{"compound": "AuAl", "space_group": "P-31m, no. 162", "system": "thallium on the aluminum site (TlAl), site fraction 1/18", "method": "rev-vdW-DF2", "remark": "doubtful: it includes the strain energy of another functional's geometry", "energy of substitution [eV]": 1.68}
{"compound": "ScBi3O6", "space_group": "P2_1/c, no. 14", "method": "DFT-HSE06", "unit-cell edge length a [angstrom]": 5.666, "cell length b [angstrom]": 6.200, "cell parameter along the c axis [angstrom]": 9.983, "ρ [g/cm3]": 8.752, "mean nearest-neighbour (NN) spacing [angstrom]": 2.163, "∠(a, c) of the conventional cell [degrees]": 123.8}
{"compound": "IrNiO4", "space_group": "I4_1md, no. 109", "method": "DFT (LDA)", "calculated E_gap [eV]": 0.00}
{"compound": "Ni9InSb2", "space_group": "P4/mmm", "system": "Ga substituting for In, 1 in 4", "method": "DFT-PBEsol", "energy of substitution [eV]": -0.79}